Simulation summary

gas-phase reaction Sn(iPr)(NMe2)3 → SnH(iPr)(NMe2)2 + MeN=CH2 / PBE0-D3(BJ) (remark: not checked against measurements) / single-step enthalpy barrier at 298 K 228.3 kJ mol⁻¹ / entropy of activation at 298 K and 1 bar (one step) -8 J/(mol K)
the gas-phase reaction SnMe3Et → SnHMe3 + C2H4 / r2SCAN-D4//PBE0-D3(BJ) (remark: not checked against measurements) / single-step enthalpy barrier at 298 K 306.7 kJ mol⁻¹
the gas-phase reaction AlH2(Me-amd) → AlH(CH3NC(CH2)NCH3) + H2, Me-amd: N,N'-dimethylacetamidinate / r2SCAN-D4//PBE0-D3(BJ) (remark: the same calculation in ωB97M-V missed its lab check on main-group barriers) / single-step activation enthalpy at 298 K 193.9 kJ mol⁻¹
gas-phase abstraction Ru(PhEt)(chd) + OH → Ru(cyclo[CH2CHCHCHCHCH])(PhEt) + H2O, PhEt: ethylbenzene, chd: 1,3-cyclohexadiene / PW6B95-D3(BJ)//ωB97X-D3(BJ) (remark: the same calculation in ωB97M-V missed its lab check on activation energies; part of the path wasn't followed, so the barrier may be higher) / enthalpy of the doublet transition state relative to the separated reactants at 298 K -63.6 kJ mol⁻¹
gas-phase reaction Ru(allyl)2(cod) + NH3 → Ru(allyl)(NH2)(cod) + propene, cod: 1,5-cyclooctadiene / CCSD(T)//PBE0-D3(BJ) (remark: not checked against measurements; the barrier from the reactants' complex may be much higher) / Δ‡H (one step, 298 K, from separated reactants) 161.8 kJ mol⁻¹
gas-phase reaction Si(OMe)3(OiPr) → SiH(OMe)3 + Me2CO / ωB97M-V//PBE0-D3(BJ) (remark: not checked against measurements) / single-step enthalpy barrier at 298 K 288.9 kJ mol⁻¹ / ΔG‡ (298 K, 1 bar), one step 294 kJ mol⁻¹ / ΔG‡ (500 K, 1 bar), one step 295 kJ mol⁻¹ / ΔG‡ (700 K, 1 bar), one step 296 kJ mol⁻¹
the gas-phase reaction InCl2(NHtBu) → InCl2(NH2) + Me2C=CH2 / PBE0-D3(BJ) (remark: not checked against measurements) / single-step enthalpy barrier at 298 K 254.2 kJ mol⁻¹ / entropy of activation at 298 K and 1 bar (one step) 4 J/(mol K)
gas-phase reaction Mo(NEt2)4 → Mo(NHEt)(NEt2)3 + C2H4 / ωB97M-V//PBE0-D3(BJ) (remark: not checked against measurements) / single-step enthalpy barrier at 298 K 275.1 kJ mol⁻¹ / ΔG‡ (298 K, 1 bar), one step 274 kJ mol⁻¹ / ΔG‡ (500 K, 1 bar), one step 272 kJ mol⁻¹ / ΔG‡ (700 K, 1 bar), one step 270 kJ mol⁻¹